First-principles data

[DFT-PBEsol] BiAgFr₂Cl₆ [Fm3̄m, no. 225]: calculated band gap = 1.60 eV
[DFT-PBEsol] HfTa₂B₆ [P6/mmm, no. 191]: calculated band gap = 0.00 eV
[DFT-PBEsol] MgNiP [P4/nmm]: calculated band gap = 0.00 eV
[DFT (r2SCAN)] AlRuSc₂ [Fm3̄m, no. 225]: calculated band gap = 0.00 eV
[AM05] AgCo₃Mo₂ [P6̄m2, no. 187], fixed Mo₂Co₃Ni cell: calculated band gap = 0.00 eV
[B1WC] K2Na2SSe [P4mm]: calculated band gap = 3.20 eV
[DFT-PBEsol] CsKMg2Sb2 [P4mm]: calculated band gap = 1.04 eV
[hybrid DFT (HSE06)] MgS [P4₂/mnm, no. 136], at 4 GPa: calculated band gap = 4.72 eV
[DSH] BaZnH2O2At2 [Cm]: calculated band gap = 4.19 eV
[HISS] tetragonal YC2 [I4/mmm], +1% biaxial strain in the (001) plane: calculated band gap = 0.00 eV; vs experiment: unstrained YC2 (CaC2 type (C11a), body-centred tetragonal, I4/mmm): band gap 0 eV (a metal, no gap)
[hybrid DFT (HSE06)] LuAg₃Br₆ [R3, no. 146]: calculated band gap = 3.33 eV
[DFT (r2SCAN)] LiO₈ [Cm, no. 8]: calculated band gap = 0.00 eV
[hybrid DFT (HSE06)] Pd₃Pt₂ [I4/mmm, no. 139], +1% equibiaxial strain in (110): calculated band gap = 0.00 eV
[r2SCAN0+SOC] SnLa₂CaO₆ [R3, no. 146]: calculated band gap = 6.63 eV
[OFR2] InAl2P2N [P3m1] (remark: doubtful: the gap is so narrow that the bands may be crossed or inverted): calculated band gap = 0.12 eV
[DFT (r2SCAN)] CoTiSb [P4/nmm, no. 129]: calculated band gap = 0.00 eV
[CAM-B3LYP] C [Fd3̄m, no. 227], +2.4% equibiaxial strain in (110): calculated band gap = 8.38 eV; vs experiment: unstrained C (diamond, Fd-3m): band gap 5.5 eV (300 K)
[HSEsol] Au₃Sr₂Ge [R3̄m, no. 166]: calculated band gap = 0.00 eV
[hybrid DFT (HSE06)] PdIrLa₂ [Amm2, no. 38]: calculated band gap = 0.00 eV
[DD-RSH-CAM] ZnWO4 [P2/c], +2% uniaxial strain along [010]: calculated band gap = 5.69 eV
[HSE12s] Cs2AgAuTe2 [Amm2]: calculated band gap = 0.27 eV
[hybrid DFT (HSE06)] Ru₅Ge [P3̄m1, no. 164]: calculated band gap = 0.00 eV
[N12-SX] Al₂ScYN₄ [C2/m, no. 12]: calculated band gap = 1.91 eV
[PBE0] Au₂RbK [P4/mmm, no. 123]: calculated band gap = 0.78 eV
[hybrid DFT (HSE06)] KCaP [P4/nmm]: calculated band gap = 1.51 eV
[hybrid DFT (HSE06)] GaAlB2N4 [Amm2], -1.5% biaxial strain in the (001) plane: calculated band gap = 4.27 eV
[hybrid DFT (HSE06)] AgPtMg₄Ge₂ [P6̄m2, no. 187]: calculated band gap = 0.00 eV
[AM05] Mg2Cd3S5 [Cm]: calculated band gap = 1.89 eV
[hybrid DFT (HSE06)] Sn₂Ru₆Zr₃Ge [Immm, no. 71]: calculated band gap = 0.52 eV
[DFT (r2SCAN)] InTa₃B [Pm3̄m, no. 221], fixed Zr₃InB cell: calculated band gap = 0.00 eV
[DFT (r2SCAN)] PbCa₂ [Fm3̄m, no. 225]: calculated band gap = 0.90 eV; vs experiment: PbCa2 (Pnma): band gap 0.45 eV (approximate)
[BLYP+U] TiSrP₂O₈ [C2/m, no. 12]: calculated band gap = 3.04 eV; vs experiment: TiSrP2O8 (phase not stated): optical gap 3.6 eV (UV absorption edge, UV-Vis absorption)